First-principles data

| formula | symmetry | case | functional | remark | result | experiment |
|---|---|---|---|---|---|---|
| R-niobium pentoxide | - | Ta incorporated on the Nb sublattice, 1/8 substitution | GGA-PBEsol | - | length of lattice vector a 12.89 Å; b-axis length 3.822 Å; cell length c 3.937 Å; mean dopant-site bond length (CN = 6) 1.999 Å; relative change in volume per atom -0.069 % | - |
| Rb$_2$Pb$_2$Sn$_2$O$_7$ | P$\bar{3}$ | - | GGA-PBEsol | - | electron band mass 0.83 m_e | - |
| CuMnSb | I$\bar{4}$m2 | neutral O interstitial, 24 atoms per supercell, pure elements as reference | r²SCAN | doubtful: it includes the strain energy of another functional's geometry | ΔE$_f$ 0.3 eV | - |
| Ga$_3$P$_2$As | Imm2 | - | PBEsol+D3 | - | calculated smallest direct gap 1.350 eV | - |
| tin monoxide (SnO) | - | ultrathin sheet | GGA-PBEsol | - | length of lattice vector a 3.279 Å; b-axis length 4.545 Å; mean NN distance 2.104 Å; geometric thickness (center to center of the outermost atoms) 2.533 Å; average distance d$_{avg}$ from Sn to the 3 nearest atoms 2.117 Å | - |
| AuAgIn | F$\bar{4}$3m | neutral Au-on-Ag antisite, 24 atoms per supercell, pure elements as reference | MACE-MPA-0 (machine-learned potential) | - | ΔE$_f$ -0.1 eV | - |
| Sn$_2$Si$_3$Ge$_5$ | Imm2 | - | GGA-PBEsol | doubtful: it includes the strain energy of another functional's geometry | E$_{form}$ 0.1 eV/atom | - |
| MgZnSSe | P3m1 | (11-20) surface, 6.0 Å film | GGA-PBEsol | - | calculated smallest direct gap 2.660 eV | - |
| CuAl2-type Zr$_2$Rh | - | (1 0 1) slab, thickness t = 10.5 Å | WC | - | E$_{vac}$ − E$_F$ 3.2 eV | - |
| FeCoSi$_4$ | C2/m | (0 0 1) slab, thickness t = 6.4 Å | GGA-PBEsol | doubtful | average DOS within approximately ±0.2 eV of the Fermi level 0.625 states/eV per atom | - |
| TiV2TaSi4 | Pmm2 | - | GGA-PBEsol | - | mean atomic volume 14 A^3/atom | - |
| Zr$_2$Fe | I4/mcm | Mn incorporated on the Fe sublattice, 12.5% Mn doping | r²SCAN | - | length of lattice vector a 6.226 Å; cell length c 5.755 Å; mean dopant-site bond length (CN = 10) 2.740 Å; relative change in volume per atom 0.125 % | - |
| Hf2TeSeS2 | - | 2D form | HSEsol | - | calculated electronic band gap 1.1 eV | - |
| hexagonal close-packed potassium | - | (0001) slab, thickness t = 11.7 Å | GGA-PBE | - | γ$_{surf}$ 0.1 J/m2 | K (bcc, Im-3m): mean surface energy = 0.149 J/m² |
| CoFe | P$\bar{6}$m2 | - | GGA-PBEsol | - | length of lattice vector a 2.422 Å; cell length c 3.867 Å; mass density 9.702 g/cm^3; mean NN distance 2.386 Å; minimum interatomic distance 2.386 Å | CoFe (phase not stated): density = 8.3 g/cm³ (Permendur, nominal 50% Co) |
| TaNbN | P4/nmm | (1 0 0) slab, thickness t = 4.7 Å | r²SCAN | doubtful: it includes the strain energy of another functional's geometry | γ$_{surf}$ 2.6 J/m2 | - |
| cubic pyrochlore calcium pyroniobate | - | Ta incorporated on the Nb sublattice, 1/8 substitution | HSE06@PBE | - | calculated largest energy gap near the Fermi level 3.762 eV; calculated occupied-unoccupied gap 3.762 eV | undoped Ca2Nb2O7 (phase not stated): band gap = 4.3 eV (powder) |
| PtNi$_3$ | C2/m | (1 0 0) slab, thickness t = 8.5 Å | LDA | - | E$_{vac}$ − E$_F$ 5.4 eV | - |
| VWCN | R3m | (11$\bar{2}$0) slab, thickness t = 9.0 Å | GGA-PBEsol | - | γ$_{surf}$ 2.4 J/m2 | - |
| SiGe | Pmm2 | (0 1 0) slab, 13.9 Å layer with hydrogen surface passivation | HSE06@PBE | - | calculated smallest direct gap 1.618 eV | - |
| TiNiSi$_2$ | P4/mmm | neutral missing Ni atom, 32 atoms per supercell, pure elements as reference | r²SCAN | doubtful: it includes the strain energy of another functional's geometry | ΔE$_f$ 0.8 eV | - |
| zinc-blende indium antimonide | - | (1 1 0) slab, thickness t = 4.6 Å | HSE03 | - | ionization energy 5.1 eV | ionisation energy = 4.77 eV (single crystal, (110) face, 300 K, p-type, 5e14 cm-3, photoelectric emission) |
| HZO (HfZrO$_4$) | Pc | - | LDA | - | calculated electronic band gap 3.9 eV | - |
| β-Ge3N4 | P63/m | (0001) surface, 7.8 Å film | rev-vdW-DF2 | - | ionization energy 6.2 eV | - |